BiFe4As (Imma) / DFT-PBEsol / density of states within about 0.4 eV of the Fermi energy: 0.825 states/eV per atom / spin polarization around the Fermi energy: -24.66 % / isotropic shear modulus μ (Hill approximation): 33.01 GPa / Young's modulus (Voigt–Reuss–Hill average): 87.28 GPa / largest on-site spin moment: 2.618 μB / ν_H: 0.322
SrGa2O4 (Fd-3m) / DFT-PBEsol / bulk modulus B: 146 GPa
GaAuS2 (R-3m) / DFT-r2SCAN (remark: doubtful) / direction-averaged lattice contribution to the thermal conductivity at 300 K: 8.392 W/m-K / c-axis κ_lat at 300 K: 13.93 W/m-K / average lattice thermal conductivity of the isotopically pure crystal at 300 K: 8.431 W/m-K
BaAlGaPo4 (I222) / r2SCAN+rVV10 / harmonic mean of the directional hole effective masses: 0.225 m₀
TiGe (Cmcm) / r2SCAN+rVV10 / theoretical electronic band gap: 0.00 eV